When a C dangling bond (three Si back bonds) near the interface of SiO2 with the polar faces of 4H-SiC (0.8 Å into the 4H-SiC from interface 2, the C face, (000-1), of 4H-SiC against SiO2, total charge +1, reaction: among the atoms of C-H + H on an anion, a step that breaks O-H and forms C-H) is calculated with HSE06 (remark: one path at one site in one model; the reactants have a lower arrangement; this method missed its lab check), the initial-state energy relative to the neutral dangling bond, gas-phase H2 and a hole at the 4H-SiC valence-band maximum is -2.95 eV.